DFT results

Within HSE, near-interfacial C_i defect in an a-Al2O3/a-InGaZn4O7 stack (1.8 Å from interface 1 on the a-InGaZn4O7 side, q = +4: 3 O neighbours, q = 0: 1 O + 2 Zn neighbours) (remark: one site in one model; one charge is only metastable; not converged with the cell's size; its depth differs with its charge; this method missed its lab check) is found to have a +2/+1 CTL referenced to the VBM of amorphous InGaZn4O7 of 4.03 eV, a depth of the (+2/+1) defect level below the conduction band edge of amorphous InGaZn4O7 of -1.56 eV, a +2/+1 CTL referenced to the VBM of amorphous Al2O3 of 3.83 eV and a depth of the (+2/+1) defect level below the conduction band edge of amorphous Al2O3 of 1.61 eV.

a missing zinc atom near the interface of amorphous HfO2 grown on amorphous InGaZn4O7 (2.2 Å from interface 1 on the amorphous InGaZn4O7 side) was studied in HISS (remark: one site in one model; the defect moves or rebonds away from this site; includes a wider rearrangement of the stack; the same calculation in HSE06 missed its lab check), where its +2/+1 CTL referenced to the VBM of amorphous InGaZn4O7 equals 1.67 eV and its +1/-2 CTL referenced to the VBM of amorphous InGaZn4O7 equals 1.99 eV.